{"formula": "Ge3Zr5", "sg": "P6_3/mcm, no. 193", "case": "point defect Ta_Zr (15-fold site), x_Ta = 5%", "xc": "r²SCAN+SOC", "density of states within about 0.4 eV of the Fermi level [states/eV per atom]": 0.530}
{"formula": "HfTi4N4", "sg": "I4/m", "xc": "HSE06", "density of states within about 0.4 eV of the Fermi level [states/eV per atom]": 0.350}
{"formula": "Ge3Si11C2", "sg": "P1", "case": "B substituting for C (next to 4 Si), 1 in 4", "xc": "HSE06", "density of states within about 0.4 eV of the Fermi level [states/eV per atom]": 0.074}
{"formula": "Ag3Co2CuSn2", "sg": "R-3m, no. 166", "xc": "PBEsol", "density of states within about 0.4 eV of the Fermi level [states/eV per atom]": 0.621}
{"formula": "Sc3Cu2Al7", "sg": "C2/m", "case": "neutral Al vacancy (6-fold site), 36-atom cell", "xc": "HSE06", "density of states within about 0.4 eV of the Fermi level [states/eV per atom]": 0.364}
{"formula": "Ta3Nb5Pb", "sg": "Imm2", "xc": "PBEsol", "remark": "doubtful: the cells may differ in a second way, such as a distortion that only some of them made, so their differences needn't come from the stated change", "density of states within about 0.4 eV of the Fermi level [states/eV per atom]": 0.944, "energy of mixing from Nb8Pb and Ta8Pb in the I4/mmm structure [meV/atom]": -0.029}
{"formula": "AlC2GaLu2", "sg": "Pm, no. 6", "xc": "SG4", "density of states within about 0.4 eV of the Fermi level [states/eV per atom]": 0.126, "energy of mixing from LuAlC and LuGaC in the Cmcm structure [meV/atom]": -4.581}
{"formula": "CaMnRuGe2", "sg": "I-4m2", "xc": "r²SCAN+rVV10", "density of states within about 0.4 eV of the Fermi level [states/eV per atom]": 0.435, "spin polarisation near the Fermi level [%]": -13.71, "largest spin moment on one atom [μB]": 3.456}
{"formula": "HfNi3Zn2", "sg": "P-3m1, no. 164", "xc": "PBEsol", "density of states within about 0.4 eV of the Fermi level [states/eV per atom]": 0.610, "shear modulus (Hill average) [GPa]": 28.21, "Young's modulus (Hill average) [GPa]": 80.17, "elastic constant C11 [GPa]": 261.4, "elastic constant C12 [GPa]": 129.9, "elastic constant C13 [GPa]": 117.2}
{"formula": "AsLuPt", "sg": "P6_3/mmc, no. 194", "case": "point defect Al_Pt, substituted fraction x = 1/12", "xc": "PBEsol", "density of states within about 0.4 eV of the Fermi level [states/eV per atom]": 0.292}
{"formula": "ZrCu7Al5", "sg": "C2", "xc": "PBEsol", "density of states within about 0.4 eV of the Fermi level [states/eV per atom]": 0.296}
{"formula": "Ga3NiSc3Si2", "sg": "P31m, no. 157", "xc": "v2-sregTM", "density of states within about 0.4 eV of the Fermi level [states/eV per atom]": 0.435}
{"formula": "MoNbTaW", "sg": "F-43m, no. 216", "case": "neutral point defect W_Mo, 32-site supercell", "xc": "r2SCAN", "density of states within about 0.4 eV of the Fermi level [states/eV per atom]": 0.737}
{"formula": "CuNi4Se8", "sg": "F-43m, no. 216", "xc": "HSE06", "density of states within about 0.4 eV of the Fermi level [states/eV per atom]": 0.407}
{"formula": "rhombohedral CuLaO3", "case": "point defect Mg_La, x_Mg = 25%", "xc": "AM05", "density of states within about 0.4 eV of the Fermi level [states/eV per atom]": 0.327}
{"formula": "Ir2NpSi2", "sg": "Cmme, no. 67", "xc": "MS-B86bl", "remark": "not the ground state", "density of states within about 0.4 eV of the Fermi level [states/eV per atom]": 1.231, "spin polarisation near the Fermi level [%]": 62.14, "largest spin moment on one atom [μB]": 3.429}
{"formula": "Au3In", "sg": "Fmmm", "xc": "TM", "density of states within about 0.4 eV of the Fermi level [states/eV per atom]": 0.306}
{"formula": "GeNi3Pd2RuSi2", "sg": "Amm2, no. 38", "xc": "PBEsol", "density of states within about 0.4 eV of the Fermi level [states/eV per atom]": 0.497, "energy of mixing from Pd3Ni3GeSi2 and Ru3Ni3GeSi2 in the P-62m structure [meV/atom]": 28.75}
{"formula": "HfSn4Ti6", "sg": "R-3m, no. 166", "case": "neutral point defect V_Hf, 44-site supercell", "xc": "r2SCAN", "density of states within about 0.4 eV of the Fermi level [states/eV per atom]": 1.020}
{"formula": "L12 Co3Ta", "sg": "Pm-3m, no. 221", "case": "point defect W_Ta, x_W = 12.5%", "xc": "HSE06", "density of states within about 0.4 eV of the Fermi level [states/eV per atom]": 0.426}
{"formula": "C2GaV3", "sg": "P6_3/mmc, no. 194", "case": "neutral point defect Va_Ga, 48-site supercell", "xc": "LDA", "density of states within about 0.4 eV of the Fermi level [states/eV per atom]": 0.580}
{"formula": "AlGe2LaTi", "sg": "I-4m2, no. 119", "case": "neutral point defect Al_La, 25-site supercell", "xc": "HSEsol", "density of states within about 0.4 eV of the Fermi level [states/eV per atom]": 0.480}
{"formula": "Ba2Sr6Au", "sg": "Fm-3m", "case": "neutral Sr vacancy, 36-atom cell", "xc": "r2SCAN", "density of states within about 0.4 eV of the Fermi level [states/eV per atom]": 1.142}
{"formula": "ordered Sn0.375Ge0.375Si0.25", "sg": "Pm, no. 6", "case": "point defect In_Sn (next to 3 Ge and 1 Sn), substituted fraction x = 1/12", "xc": "HSE06", "density of states within about 0.4 eV of the Fermi level [states/eV per atom]": 0.125}
{"formula": "Sn3Te", "sg": "P4/mmm, no. 123", "case": "point defect Sb_Sn (next to 4 Sn and 2 Te), substituted fraction x = 1/24", "xc": "optPBE-vdW", "density of states within about 0.4 eV of the Fermi level [states/eV per atom]": 0.454}
{"formula": "BPd4Pt2", "sg": "Fddd, no. 70", "case": "point defect In_Pd, substituted fraction x = 1/16", "xc": "HSE06", "density of states within about 0.4 eV of the Fermi level [states/eV per atom]": 0.393}
{"formula": "Ga5NiSc", "sg": "P4/mmm, no. 123", "case": "neutral point defect Ga_Ni, 28-site supercell", "xc": "EV93", "density of states within about 0.4 eV of the Fermi level [states/eV per atom]": 0.359}
{"formula": "PtS5Sn3Te3", "sg": "Cm, no. 8", "case": "point defect In_Sn (site 1 of 3), substituted fraction x = 1/6", "xc": "r²SCAN+D3(BJ)", "density of states within about 0.4 eV of the Fermi level [states/eV per atom]": 0.134}
{"formula": "Mn3B2", "sg": "P4/mbm", "xc": "r2SCAN", "density of states within about 0.4 eV of the Fermi level [states/eV per atom]": 0.555, "spin polarisation near the Fermi level [%]": 48.71, "largest spin moment on one atom [μB]": 2.165}
{"formula": "2H-NbSe2", "case": "point defect Mo_Nb, substituted fraction x = 1/8", "xc": "HSE06", "density of states within about 0.4 eV of the Fermi level [states/eV per atom]": 0.522}
{"formula": "Al6N4PSb", "sg": "Cm, no. 8", "case": "neutral point defect V_Al (site 1 of 6), 24-site supercell", "xc": "HSE12s+SOC", "density of states within about 0.4 eV of the Fermi level [states/eV per atom]": 0.042}
{"formula": "WC-type BRu", "case": "Ru-site vanadium, substituted fraction x = 1/18", "xc": "PBEsol", "density of states within about 0.4 eV of the Fermi level [states/eV per atom]": 0.353}